DFT results

Within DD-r2SCANH with spin-orbit coupling, Ba$_{2}$WO$_{5}$ (Pnma, orthorhombic) is found to have a DD-r²SCANH E$_{g}$(min. direct) − E$_{g}$(fundamental) of 0.05 eV. Within DD-r2SCANH with spin-orbit coupling, Ba$_{2}$SrWO$_{6}$ (C2/m, monoclinic) is found to have a DD-r²SCANH E$_{g}$(min. direct) − E$_{g}$(fundamental) of 0.14 eV. Within DD-r2SCANH with spin-orbit coupling, Ag$_{2}$BeSiTe$_{4}$ (I$\bar{4}$, tetragonal) is found to have a DD-r²SCANH E$_{g}$(min. direct) − E$_{g}$(fundamental) of 0.18 eV. MgCdZn$_{2}$Te$_{4}$ (I$\bar{4}$, tetragonal) was studied in DD-r2SCANH with spin-orbit coupling, where its DD-r²SCANH E$_{g}$(min. direct) − E$_{g}$(fundamental) equals 0.00 eV. Within DD-r2SCANH with spin-orbit coupling, AgInW2O8 (P2/c) is found to have a DD-r²SCANH E$_{g}$(min. direct) − E$_{g}$(fundamental) of 0.07 eV. Within DD-r2SCANH with spin-orbit coupling, Ag4Bi2O5 (Pnna) is found to have a DD-r²SCANH E$_{g}$(min. direct) − E$_{g}$(fundamental) of 0.03 eV. Within DD-r2SCANH with spin-orbit coupling, Mg$_{2}$ZnTe$_{3}$ (Cc, monoclinic) is found to have a DD-r²SCANH E$_{g}$(min. direct) − E$_{g}$(fundamental) of 0.00 eV. O3-NaRhO$_{2}$ was studied in DD-r2SCANH with spin-orbit coupling, where its DD-r²SCANH E$_{g}$(min. direct) − E$_{g}$(fundamental) equals 0.13 eV. Within DD-r2SCANH with spin-orbit coupling, Cs4SeCl2 (I41/amd) is found to have a DD-r²SCANH E$_{g}$(min. direct) − E$_{g}$(fundamental) of 0.00 eV. Within DD-r2SCANH with spin-orbit coupling, MgZr$_{2}$O$_{5}$ (Cmcm, orthorhombic) is found to have a DD-r²SCANH E$_{g}$(min. direct) − E$_{g}$(fundamental) of 0.13 eV. Within DD-r2SCANH with spin-orbit coupling, Sr$_{2}$SiTe$_{2}$Se$_{2}$ (P2$_{1}$/m, monoclinic) is found to have a DD-r²SCANH E$_{g}$(min. direct) − E$_{g}$(fundamental) of 0.27 eV. Ga$_{4}$Al$_{2}$O$_{9}$ (P$\bar{3}$c1, trigonal) was studied in DD-r2SCANH with spin-orbit coupling, where its DD-r²SCANH E$_{g}$(min. direct) − E$_{g}$(fundamental) equals 0.13 eV.